First-principles data

formula & space group & case & observed & theory & remark & result \\
\hline
V₂WMoS₈ & P6̄m2, #187 & -1.5% biaxial strain in the (0001) plane & - & rev-vdW-DF2 & - & cell length a 3.117 Å; cell parameter along the c axis 24.33 Å; crystal density 5.175 g/cm3; nearest-neighbor distance averaged over all atoms 2.370 Å; minimum first-shell coordination distance d_min of V 2.338 Å; distance from vanadium to the furthest atom in its first coordination sphere 2.339 Å \\
MoCr₃O₈ & Cmmm, #65 & at 6 GPa & - & PBEsol & - & net magnetization 0.66 μB per atom \\
GeAs₂S₂Te₂ & R3m, #160 & on the lattice of GeSb2S2Te2 & - & rVV10 & - & nearest-neighbor distance averaged over all atoms 2.787 Å; average distance from the As site to its 6 nearest neighbors 2.957 Å \\
PtCuAl & F-43m & - & - & PBEsol & - & theoretical electronic band gap 0.00 eV \\
NiPd & R3̄m, #166 & on the lattice of NiFe & - & PBE & - & net magnetization 0.48 μB per atom \\
CdZnIn4O8 & F-43m & - & - & revPBE & doubtful: it includes the strain energy of another functional's geometry & enthalpy of formation -1.34 eV/atom \\
RhIr3O8 & Cmmm & +1% biaxial strain in the (001) plane & - & LDA & - & cell length a 6.346 Å; b lattice parameter 6.363 Å; cell parameter along the c axis 6.218 Å; crystal density 10.68 g/cm3; nearest-neighbor distance averaged over all atoms 1.953 Å; minimum first-shell coordination distance d_min of O 1.948 Å \\
TaGe₂Sb & R3m, #160 & +3% biaxial strain in the (0001) plane, other dimensions held & - & PBE & - & density of states within about 0.2 eV of the Fermi energy 0.607 states/eV per atom; average Fermi velocity 3.272 10⁵ m/s; E_strained − E_unstrained 14.47 meV atom⁻¹; avg. in-plane stress (+ = tension) 3.297 GPa \\
ordered Mg₀.₁₂₅Zn₀.₈₇₅O & Pm, #6 & +1.6% uniaxial strain along [010] & - & HSE06+D4 & - & theoretical electronic band gap 2.64 eV \\
InGaAlN3 & P3m1 & +0.75% biaxial strain in the (0001) plane & - & PBE & - & reciprocal of the direction-averaged inverse hole effective mass 0.506 m_0 \\
ordered CdS₀.₅Se₀.₅ & Pmn2₁, #31 & +2.4% shear strain between [100] and [010] & - & Stillinger-Weber (force field) & - & E_strained − E_unstrained 1.720 meV atom⁻¹; shear stress 0.876 GPa \\
Sn₃SSe₂ & Immm, #71 & - & - & LDA & - & enthalpy of formation -0.41 eV/atom \\
In₃Al₂PSb₄ & R3m, #160 & - & - & MACE-MPA-0 (machine-learned potential) & without LO-TO splitting & highest phonon wavenumber at q = 0 (without LO–TO splitting) 389 cm^-1 \\
MgBe₂As₂ & P3̄m1, #164 & - & - & PBEsol+D3 & - & G_VRH 41.68 GPa; Hill-averaged Young's modulus 104.1 GPa; elastic modulus C11 146.6 GPa; elastic modulus C12 40.12 GPa; elastic modulus C13 24.14 GPa \\
niobium diselenide & - & two-dimensional structure & - & SevenNet-l3i5 (machine-learned potential) & without LO-TO splitting & highest phonon wavenumber at q = 0 (without LO–TO splitting) 254 cm^-1 \\
cesium hexafluorogermanate & Fm3̄m, #225 & - & - & PBEsol & - & low-frequency dielectric constant 6.0 \\
CoNiSn₂ & Pmm2, #25 & -1.2% uniaxial strain along [100] & - & MACE-MPA-0 (machine-learned potential) & doubtful: it relaxed to a cell whose proportions differ from the given one's by over 8% & E_strained − E_unstrained 0.167 meV atom⁻¹; stress along the uniaxial loading direction (positive for tension) -0.264 GPa \\
Na₂ClF & P4/mmm, #123 & - & - & SevenNet-l3i5 (machine-learned potential) & - & enthalpy of formation -2.18 eV/atom \\
Ga₂Al₃P₂As₃ & R3m, #160 & +3% uniaxial strain along [1-100] & - & PBEsol & - & average lateral strain -0.711 % \\
ordered Si₀.₀₆₂₅Ge₀.₉₃₇₅ & P3m1, #156 & +2% biaxial strain in the (0001) plane, other dimensions held & - & SevenNet-l3i5 (machine-learned potential) & - & E_strained − E_unstrained 7.833 meV atom⁻¹; avg. in-plane stress (+ = tension) 2.514 GPa \\
layered perovskite Sr2MoO4 & I4/mmm & - & - & SevenNet-0 (machine-learned potential) & without LO-TO splitting & highest phonon wavenumber at q = 0 (without LO–TO splitting) 557 cm^-1 \\
hexagonal lithium phosphide & - & - & - & MACE-MPA-0+D3(BJ) (machine-learned potential) & without LO-TO splitting & highest phonon wavenumber at q = 0 (without LO–TO splitting) 499 cm^-1 \\
hcp palladium & - & started as hcp & Pd (fcc, Fm-3m): shear modulus 43.6 GPa, Young's modulus 117 GPa & PET-OMAD-S (machine-learned potential) & - & G_VRH 34.23 GPa; Hill-averaged Young's modulus 97.03 GPa; energy relative to the face-centred cubic (fcc) structure 27.82 meV atom⁻¹ \\
GeSSe & - & two-dimensional structure, -0.8% biaxial strain in its plane & - & RPBE+D3 & doubtful & electron affinity 5.36 eV \\
4H-silver & - & -0.75% uniaxial strain along [1-100] & - & PBEsol & - & density of states within about 0.2 eV of the Fermi energy 0.273 states/eV per atom; average Fermi velocity 13.54 10⁵ m/s; E_strained − E_unstrained 0.371 meV atom⁻¹; stress along the uniaxial loading direction (positive for tension) -0.854 GPa \\
cadmium chloride & R3̄m, #166 & +2% biaxial strain in the (0001) plane, other dimensions held & unstrained CdCl2 (R-3m): refractive index 1.85 (at 589 nm, middle principal value) & r²SCAN+D3(BJ)-ATM & - & lowest q = 0 optical phonon frequency ν_opt (minus sign if imaginary) 130.9 cm^-1; relative permittivity ε_r (electronic contribution, averaged over directions) 3.172; directionally averaged long-wavelength refractive index 1.781; n_e − n_o -0.174 \\
Ti₂Ta & P3m1, #156 & - & - & LDA & - & enthalpy of formation 0.07 eV/atom \\
CdTaSbO₆ & F4̄3m, #216 & - & - & PBEsol & - & enthalpy of formation -1.77 eV/atom \\
MgZnGe₂O₆ & R3, #146 & - & - & MACE-MPA-0 (machine-learned potential) & without LO-TO splitting & highest phonon wavenumber at q = 0 (without LO–TO splitting) 651 cm^-1 \\
InGaAl₂O₆ & R3, #146 & -1% biaxial strain in the (0001) plane & - & PBE & - & ε_⊥ (normal to the (0001) plane) 0.668 % \\
Ti₂MoC₂Si & P6₃mc, #186 & - & - & PET-MAD-S 1.6 (machine-learned potential) & - & elastic modulus C44 155.0 GPa \\
Co₃PdFe₃ & R3, #146 & - & - & PBEsol & - & density of states within about 0.2 eV of the Fermi energy 0.836 states/eV per atom; spin polarization near the Fermi level -62.17 %; highest spin magnetic moment among all atomic sites 2.654 μ_B \\